Crystal; Space group; Case; Method; Remark; Result
amorphous phase of In-Ga-Zn-O with 2:1:2 cation stoichiometry; -; O atom (bonded to 3 In at 2.07 to 2.09 Å), quenched structure 5, no defects; HSE06 on r2SCAN geometries; "such values missed their lab check; a learned potential made the glass"; C_Q(¹⁷O) 3.48 MHz
ceria (cerium dioxide); Fm-3m; vacant oxygen site, spin state with total moment 0 μB for defect charge +2 and 1 μB for defect charge +1; DFT (r2SCAN); "depends on the cell's size; this method missed its lab check"; "double donor level (2+/+) above Ev 2.16 eV; double donor level (2+/+) below Ec 0.07 eV"
monoclinic ZrO₂(-111) hydroxylated to 4.5 bridged OH groups/nm²; -; "C atom (bonded to H, 2 C and Pt; one of 3 alike) of intact adsorbed Pt(MeCp)Me3, adsorbed at an areal density of 0.75/nm²"; r2SCAN ΔSCF on r2SCAN+rVV10 geometries; not checked against measurements; "core-level C 1s binding-energy shift (relative to C bonded to H, 2 C and Pt in gaseous Pt(MeCp)Me3, a mean over 3 such atoms) -0.67 eV; initial-state part of the C 1s shift (relative to C bonded to H, 2 C and Pt in gaseous Pt(MeCp)Me3, a mean over 3 such atoms) 0.34 eV; final-state (screening) part of the C 1s shift (relative to C bonded to H, 2 C and Pt in gaseous Pt(MeCp)Me3, a mean over 3 such atoms) -1.01 eV"
amorphous phase of In-Ga-Zn-O with 5:1:6 cation stoichiometry; -; "O atom (bonded to 1 In, 1 Ga and 1 Zn; 1.81 Å from the defect) at interstitial H (charge -1; as a hydroxyl; nearest metals Zn at 2.6 Å, In at 2.7 Å, Ga at 2.8 Å, Zn at 2.8 Å and In at 2.8 Å)"; DFT (r2SCAN); "not checked against measurements; a learned potential made the glass; it may ionize in a larger cell; metals trap two of the electrons, and in HSE06 such forms are almost never as stable as charge +1; without the cell's charged background, about 0.2 eV higher per unit of positive charge; with the core hole its sign may differ"; "O 1s BE shift (initial state only) vs. mean O BE of the defect-free film 0.09 eV; initial-state ΔBE(O 1s) vs. the same atom without the defect 0.18 eV"
reaction between surface-bound AlF and H that leaves Al and HF adsorbed on the (100) plane of rhodium; -; -; rev-vdW-DF2; "this method missed its lab check; no saddle was found on the path; the top lies below the separated reactants or products"; peak energy of the proposed reaction pathway with respect to the separately adsorbed reactants 2.04 eV
AlH(CH₃)₂(g) + (CH₃)₂NNH₂(g) → AlH(CH₃N(CH₃)NH)(CH₃)(g) + CH₄(g); -; -; ωB97M-V//ωB97X-D3(BJ); -; "ΔrH(298 K) -111.3 kJ mol⁻¹; Gibbs free energy of the products relative to the reactants at 100 °C and 1 bar -93.7 kJ mol⁻¹; Gibbs free energy of the products relative to the reactants at 200 °C and 1 bar -89.3 kJ mol⁻¹; Gibbs free energy of the products relative to the reactants at 300 °C and 1 bar -84.9 kJ mol⁻¹; Gibbs free energy of the products relative to the reactants at 400 °C and 1 bar -80.6 kJ mol⁻¹"
amorphous In₂O₃; -; "O atom (bonded to 4 In; 3.18 Å from the defect) at interstitial H (charge -1; as a hydroxyl; nearest metals In at 2.3 Å, In at 2.7 Å, In at 2.7 Å, In at 2.8 Å and In at 3.1 Å)"; DFT (r2SCAN); "such values missed their lab check; a learned potential made the glass; it may ionize in a larger cell; metals trap two of the electrons, and in HSE06 such forms are almost never as stable as charge +1; includes a lasting rearrangement of the glass"; "C_Q(¹⁷O) 4.63 MHz; asymmetry parameter η of the electric field gradient tensor 0.37"
dried a-SiO₂ slab with a free OH coverage of 1.4 nm⁻² and strained Si exposed at the surface; -; "C atom (bonded to 3 H and C; one of 6 alike) of intact adsorbed SiH2(NHtBu)2, adsorbed at an areal density of 0.69/nm²"; r2SCAN+rVV10; "one small patch, and a learned potential made the glass; the surface is metastable, as it has a lower form"; "C–H bond length 1.09 Å; d_C-C 1.52 Å; height above the topmost non-hydrogen atom of the adsorbate-free surface 0.8 Å"
hydroxylated monoclinic HfO2(001), with 7.6 bridging OH per nm², then modified (added HF: 0.9 per nm²); -; recoil ejection of HfF from the surface, outward momentum normal to the surface imparted to the entire HfF moiety, attached via 6 Hf–O bonds with its Hf lying 1.90 Å beneath the topmost atom, 1.06 nm² simulation cell, 0 K; RPBE on r2SCAN geometries; not checked against measurements; energy cost of removing a neutral HfF group with both fragment and surface held rigid 18.04 eV
isolated Ta_ad on Cu(110) (biaxial tension, ε = 3%); -; -; r2SCAN+rVV10; -; "shortest adatom–Cu bond length at the saddle point of the hop with the lowest activation energy 2.43 Å; adatom height at the transition state of the easiest hop, relative to the clean surface's outermost atom 0.95 Å; Bader charge at the saddle point of the lowest-barrier hop 0.79 e; adatom local spin magnetic moment, magnitude, by Hirshfeld analysis at the saddle of the minimum-barrier hop 1.03 μB"
ordered Hf₀.₅Zr₀.₅O₂; Pc; scandium–aluminum defect pair (Sc_Hf–Al_Hf), polar orthorhombic phase, Hf and Zr in alternate (001) planes, charge -1, spin 1/2, about C1 symmetry, nucleus: Hf with 7 O at 2.03 to 2.31 Å, 4.81 Å from the atom with the most spin; hybrid DFT (HSE06); "this charge is never the stable one; the isotropic part lacks core polarization"; "smallest-magnitude principal value of the ¹⁷⁷Hf hyperfine tensor 2.13 MHz; hafnium-177 hyperfine interaction tensor eigenvalue with the middle absolute value 2.14 MHz; principal component of A(¹⁷⁷Hf) with the largest absolute value 3.53 MHz"
RhCl(CO)₂* → Rh(CO)₂* + Cl* elementary reaction on Si-terminated MnP-type RhSi ((011) facet, axes b < a < c) with an H precoverage of 12.6 per nm²; -; cell cross-section 1.58 nm^2; harmonic transition-state theory on RPBE//rev-vdW-DF2; "the layer rearranges into a higher form than its reference, and a lower one may exist; may be too fast, as any rise to the separated fragments isn't counted"; decadic logarithm of the reactive sticking coefficient at 300 °C in the absence of blocking by the layer -2.7
P42/nmc tetragonal Hf₀.₅Zr₀.₅O₂:(Al,H), Al on 6.25% of cation sites, H on 3.12% of anion sites; -; fully relaxed Hf₁₅Zr₁₅Al₂O₆₂H₂ supercell, one special quasi-random structure; r2SCAN+rVV10; the tetragonal cell is distorted, and is tetragonal only on average; "average Bader charge of Al 2.59 e; average Bader charge of Hf 2.72 e; average Bader charge of Zr 2.69 e; average Bader charge of O -1.37 e; average Bader charge of H -0.62 e"
amorphous phase of In-Ga-Zn-O with 1:4:1 cation stoichiometry; -; "O atom (bonded to 3 Ga; 2.82 Å from the defect) at an O vacancy holding one H (charge +1; as H on metal; the missing O was bonded to 1 In and 2 Ga; nearest metals Ga at 2.0 Å, In at 2.1 Å, Ga at 2.2 Å, Ga at 3.1 Å and In at 3.6 Å)"; LAK on r2SCAN geometries; "such values missed their lab check; a learned potential made the glass"; C_Q(¹⁷O) 4.32 MHz
t-Hf₀.₅Zr₀.₅O₂ (101) slab in vacuum (P42/nmc, 6 cation layers); -; indices based on a 3.6 × 3.6 × 5.2 Å cell, Hf/Zr alternating planes, bare surfaces, 1 Mg at Hf sites with 1 V_O per 45 Å² cell, dopants in the central layers; PBEsol on r2SCAN+rVV10 geometries; "not checked against measurements; includes the doped film's leaving its phase"; "ΔE_sol for host + rock-salt MgO → Mg-doped host + monoclinic HfO₂ 0.194 eV per Mg; vacuum-level step change abs(ΔE_vac(doped) − ΔE_vac(undoped)) 0.09 eV"
unpassivated clean InN(10-10) surface; -; "reaction Ga(C2H5)3(g) → Ga(C2H5)2* + C2H5* (dissociative adsorption; Ga(C2H5)2 goes to the N atom and C2H5 to the In atom) at two bonded surface atoms (bare In and bare N), periodic surface cell, 1.61 nm²"; RPBE//r2SCAN+rVV10; not checked against measurements; "adsorption energy before reaction (negative if bound) -0.29 eV; reaction energy ΔE, separated reactants → product -1.13 eV"
a-La₂Si₂O₇; -; reaction La-O + H2 → La-H + H-O of one molecule with one La-O bond, at a typical 2.53 Å La–O bond (attacked La with CN = 8 to O, leaving O bound to 4 La, angles 93°, 103° and 111° to the bond), final state; r2SCAN+rVV10; "a learned potential made the glass; other bonds change too"; "La–O distance (attacked atom to leaving atom) 3.05 Å; d(La–H) between the attacked atom and the attacking atom from the molecule 2.18 Å; distance between the attacking H of the molecule and the transferred H 3.27 Å; interatomic distance between the departing O and the migrating H 1.03 Å"
GaN(0001), with three Cl for every four top Ga atoms; -; "top Ga atom (originally bonded to 3 N and 2 Cl) carrying 2 acnac (the surface has 2 Cl fewer; acnac = 4-iminopent-2-en-2-olate), 1.05 nm² cell"; r2SCAN+rVV10; "a state is an ion pair, not a neutral adsorbed molecule; a state may be metastable; crowded by its periodic images; the polar slab has an unscreened field"; "Bader charge on Ga 1.90 e; total net charge on the ligands (Bader) -1.06 e; outward atomic displacement of Ga 4.42 Å; number of bonds still linking the Ga atom to the surface 0"
initially bare Si(111), with adatoms and rest atoms (2×2), after adsorbing 5.2 F per nm²; -; reaction HF(g) → F(surface) + 1/2 H2(g), 1.53 nm² cell; RPBE//r2SCAN+rVV10; "r2SCAN+rVV10 missed its lab check on metals; a rebuilt layer, which a real surface needn't reach"; cumulative average reaction energy up to this coverage, starting from zero -1.62 eV
clean Ge(001)-2×1; -; "reaction SiCl4(g) → SiCl3* + Cl* (dissociative adsorption; the two halves go to neighbouring atoms of two dimers in one row) at whichever two nearby dimer atoms give the lowest path (bare Ge and bare Ge), 2.56 nm² cell"; rev-vdW-DF2//r2SCAN+rVV10; "r2SCAN+rVV10 missed its lab check on barriers; a lower path may exist"; "transition-state energy relative to the adsorbed state 0.39 eV; ΔE‡ measured from the infinitely separated reactants 0.00 eV; reverse barrier height Eb,rev 1.32 eV; overall energy barrier (largest rise from any state to a later one) 0.39 eV"
a-LaAlO₃; -; reaction La-O + CH3OH → La-OCH3 + H-O of one molecule with one La-O bond, bond length 2.37 Å, site chosen for a low product, attacked atom La (6 O), leaving atom O (4 La, at 96°, 115° and 138° to the bond); r2SCAN+rVV10; "this method missed its lab check on reaction energies; a learned potential made the glass; other bonds change too; the search is unsure in glasses with a metal; the molecule splits at another bond first; the attacked bond doesn't fully break"; product-state energy with the free molecule plus empty glass as the zero of energy (negative = more stable) -1.37 eV
hexagonal wurtzite ZnO(0001) slab between the N-terminated (111) surfaces of two ZrN electrodes shorted together; -; 8 cation planes thick, rock-salt ZrN strained to fit the film, abrupt single-domain model, at the interface that the polarization points away from; r2SCAN+rVV10; not checked against measurements; "O(film)–Zr(electrode) contacts per unit interface area 11.1 per nm²; length of the shortest contact between oxygen in the film and zirconium in the electrode 2.41 Å; mean contact distance d(O_film–Zr_electrode) 2.41 Å; Zn(film)–Zr(electrode) contacts per unit interface area 33.3 per nm²; length of the shortest contact between zinc in the film and zirconium in the electrode 3.49 Å; mean contact distance d(Zn_film–Zr_electrode) 3.50 Å"
amorphous HfOF₂; -; ligand transfer F* + AlCl(CH3)2 → Cl* + AlF(CH3)2, which hands Cl to a top Hf atom (originally bonded to 6 F), 1.39 nm^2 surface supercell; rev-vdW-DF2//r2SCAN+rVV10; "r2SCAN+rVV10 missed its lab check on barriers; a lower path may exist; one site of one small amorphous model; the barrier may be largely the molecule's release from another site"; "ΔE‡ relative to the adsorbed state 0.96 eV; relative energy of the transition state, with the separated reactants as zero -0.68 eV; reverse barrier height referenced to the adsorbed products 1.04 eV; overall barrier including desorption (largest rise from any state to a later one) 1.75 eV"
polar Pca2₁ HfO₂ containing Y on 6.25% of cation sites together with compensating O-site vacancies on 1.56% of O sites; -; film constrained in plane to the (001) net of the polar phase, biaxially strained by 0%, own lowest-energy orientation, alloy modeled by one Hf₃₀Y₂O₆₃ SQS; DFT (r2SCAN); not checked against measurements; energy relative to the polar orthorhombic Pca2_1 film 0.0 meV per formula unit
β-Si3N4(0001) with 6.0 NH2 and 6.0 NH per nm²; -; "band of the Si-N stretch of NH2 bonded to Si (mixed with the motion of the slab's own bonds; the higher in wavenumber of 2 such; 2 modes per cell) at the reacting site before the step N-H* + N-Hf(NH2)3* → (N)2Hf(NH2)2* + NH3 (earlier: HfCl4 binds at N-H and loses Cl as HCl, then NH3 replaces the grafted group's Cl with NH2, releasing HCl (three times)), 1.5 nm² cell"; r2SCAN+rVV10; "not checked against measurements; less sure, as it couples to atoms that were held"; infrared band strength per cell for out-of-plane polarisation 72 km/mol
Fe_6 on O-terminated TiN(111), O filling every site of the next N layer; -; minimum-energy configuration found, non-reacted with the surface; r2SCAN+rVV10; "this method missed its lab check; rests on an intact structure that is metastable against reacting with the surface; an idealized termination"; E_frag (3 + 3 atoms, fragments adsorbed) 2.04 eV
amorphous phase of In-Ga-Zn-O with 5:1:3 cation stoichiometry; -; "O atom (bonded to 3 In and 1 Zn; 3.64 Å from the defect) at an O vacancy (charge +2; the missing O was bonded to 2 In and 2 Zn; nearest metals Zn at 2.4 Å, In at 2.6 Å, Zn at 2.6 Å, In at 2.7 Å and In at 3.3 Å)"; DFT (r2SCAN); "not checked against measurements; a learned potential made the glass; includes a lasting rearrangement of the glass; without the cell's charged background, about 0.2 eV higher per unit of positive charge; with the core hole its sign may differ"; "O 1s BE shift (initial state only) vs. mean O BE of the defect-free film 0.23 eV; initial-state ΔBE(O 1s) vs. the same atom without the defect -0.29 eV"
α-gallium(III) oxide; -; manganese interstitial; DD-RSH-CAM; "a lower state may be missing; this method missed its lab check on levels"; "zero-phonon line (ZPL) for hole capture at q = +2 3.10 eV; reorganization energy for hole capture by the q = +2 defect 1.67 eV; avg. phonon energy (h⁺ capture at q = +2) 66 meV; lower limit on the Huang–Rhys factor for hole capture by a center of charge +2 25.2; classical hole capture barrier from the configuration coordinate diagram (initial charge +2) 0.31 eV; photoluminescence peak energy for radiative recombination of a valence-band hole with the defect in charge state +2 1.43 eV"
initial complex of Ta(CH₃)₃Cl₂ with GeH₄ on the gas-phase ligand-exchange pathway to TaH(CH₃)₃Cl + GeH₃Cl; -; spin multiplicity 1; ωB97M-V//ωB97X-D3(BJ); not checked against measurements; enthalpy relative to the separated reactants at 298 K -6.4 kJ mol⁻¹
an antiparallel bilayer of CdI2-type ZnBr2 on ZrSe2 sliding from AbC AcB to AbC BaC stacking; -; sites lettered from the bottom, anions in capitals, strained to a common lattice; DFT (LDA); "not checked against measurements; rough, as the gap is nearly or fully closed; the LDA lacks long-range dispersion"; E_bind in the AbC AcB configuration 10.14 meV/Å^2
4H-silicon carbide; P6₃mc; hydrogen–silicon defect pair (Hᵢ–Si_C), C site with quasi-cubic stacking, spin magnetic moments of 1 μB in the 0 charge state and 0 μB in the -1 charge state, with the 0 state in a metastable atomic configuration; hybrid DFT (HSE06); "one charge is never the lowest (negative U); such values missed their lab check"; "reorganization energy in charge state 0, from the optimized geometry of charge state -1 0.31 eV; Huang–Rhys factor S for relaxation in charge state 0 from the geometry of charge state -1 4.9; 1D effective phonon energy ħΩ, charge 0, 0/-1 CCD 54 meV; reorganization energy in charge state -1, from the optimized geometry of charge state 0 0.35 eV; Huang–Rhys factor S for relaxation in charge state -1 from the geometry of charge state 0 5.1; 1D effective phonon energy ħΩ, charge -1, 0/-1 CCD 59 meV"
diffusion of the pair of substitutional Ti and a vacancy on Ni sites along the Σ5 (210)[001] symmetric tilt grain boundary in CsCl-type NiAl; -; -; DFT-PBEsol; "not checked against measurements; the defect's lowest form includes an antisite, and might come apart"; defect segregation energy with respect to bulk NiAl (negative = bound) -1.31 eV